[PBEsol] Cr2CN (No. 187): net magnetic moment = 0.0 μB/atom
[r2SCAN+rVV10] LiBaBi2Br (No. 129): net magnetic moment = 0.0 μB/atom
[r2SCAN] Li5NBr2 (Immm): net magnetic moment = 0.0 μB/atom
[r2SCAN+rVV10] Pt3Bi2Te2 (No. 166): net magnetic moment = 0.0 μB/atom
[r2SCAN+rVV10] BaMgGe (No. 129): net magnetic moment = 0.0 μB/atom
[r2SCAN] Tc2Ir7C (No. 187): net magnetic moment = 0.0 μB/atom
[r2SCAN] Cu2GeS3 (Cmc21): net magnetic moment = 0.0 μB/atom
[r2SCAN] Y3ThZn4 (Im-3m): net magnetic moment = 0.0 μB/atom
[vdW-DF-cx] Bi4Po3 (No. 166): net magnetic moment = 0.0 μB/atom
[HSE06] Na4HgP2 (R-3m): net magnetic moment = 0.0 μB/atom
[r2SCAN+rVV10] scheelite-type LuVO4 (No. 88): net magnetic moment = 0.0 μB/atom
[HSE06] CsBiO2 (No. 15): net magnetic moment = 0.0 μB/atom
[r2SCAN] CaMg2Ge2 (No. 139): net magnetic moment = 0.0 μB/atom
[r2SCAN+rVV10] Cs2Sb2B2O7 (No. 164): net magnetic moment = 0.0 μB/atom
[HSE06] CaHgB4O8 (No. 2): net magnetic moment = 0.0 μB/atom
[r2SCAN+rVV10] Ca3UAs4 (No. 139): net magnetic moment = 0.0 μB/atom
[r2SCAN+rVV10] TaSeI (P63mc): net magnetic moment = 0.0 μB/atom
[r2SCAN] LiSr4N2F3 (No. 12): net magnetic moment = 0.0 μB/atom
[r2SCAN+D4] LuOAt (No. 59): net magnetic moment = 0.0 μB/atom
[r2SCAN] Be2BrF3 (No. 40): net magnetic moment = 0.0 μB/atom
[PBEsol] KTi2Bi2H (No. 123): net magnetic moment = 0.0 μB/atom
[r2SCAN] KNa2Nb2O2(PO4)3 (No. 15): net magnetic moment = 0.0 μB/atom
[PBEsol] Sc2SCl2 (No. 164): net magnetic moment = 0.0 μB/atom
[r2SCAN] TiN2 (No. 140): net magnetic moment = 0.0 μB/atom
[PBE] LuNiIrB (No. 153): net magnetic moment = 0.0 μB/atom
[r2SCAN] LiTiO2 (No. 141): net magnetic moment = 0.0 μB/atom
[r2SCAN] LiBO2 (Pnma): net magnetic moment = 0.0 μB/atom
[r2SCAN] Li2MgZrS4 (No. 12): net magnetic moment = 0.0 μB/atom
[r2SCAN+rVV10] KBP2O7 (No. 2): net magnetic moment = 0.0 μB/atom
[r2SCAN] MoSi (P4/nmm): net magnetic moment = 0.0 μB/atom
[r2SCAN+rVV10] GaAlF6 (No. 74): net magnetic moment = 0.0 μB/atom
[PBEsol] NaSCN (No. 29): net magnetic moment = 0.0 μB/atom